First-principles data

SrIr3Ga2 (P6/mmm); AM05 (remark: doubtful); density of states within about 0.2 eV of the Fermi level: 0.515 states/eV per atom